DFT results

| formula | space group | system | theory | remark | ΔE_sub [eV] |
|---|---|---|---|---|---|
| chalcopyrite CuInS2 | - | Ta on the In site, 1 in 8 | r²SCAN+D3(BJ)-ATM | - | 1.02 |
| MnHgTe2 | R-3m, no. 166 | In on the Hg site, 1 in 7 | SOGGA | doubtful: it includes the strain energy of another functional's geometry | -0.05 |
| Rb2K2CdP2 | R-3m, no. 166 | Ba on the Rb site, 1 in 8 | r²SCAN+D3(BJ) | - | -0.32 |
| Pd4Zn2GaSn | P4/mmm, no. 123 | Cd on the Zn site (14-fold site), 1 in 8 | r²SCAN | - | 0.12 |
| Hf3Nb4C2N5 | P1, no. 1 | O on the N site (site 3 of 5), 1 in 10 | HSE06 | - | -1.59 |
| Ba2Al3 | P-1, no. 2 | Hg on the Al site (site 1 of 2), 1 in 18 | PET-OMat-S (machine-learned potential) | - | -0.31 |
| BaCu2O2 | I4_1/amd, no. 141 | Mn on the Cu site, 1 in 12 | r²SCAN | - | -0.28 |
| Ti2TlC MAX phase | - | N on the C site, 1 in 8 | SG4 | - | -1.91 |
| zircon-type LuVO4 | I41/amd | Ni substituting for V, 1 in 6 | PBEsol | doubtful | 9.01 |
| SrCuSF | P4/nmm, no. 129 | As on the S site, 1 in 8 | WC | doubtful: it includes the strain energy of another functional's geometry | 1.86 |
| Ta14AuS2 | R-3, no. 148 | Cl on the S site, 1 in 4 | PBEsol | - | 2.40 |
| TaNbMo5P7 | P3m1, no. 156 | Cl on the P site (site 2 of 7), 1 in 21 | mBEEF | doubtful: it includes the strain energy of another functional's geometry | 2.61 |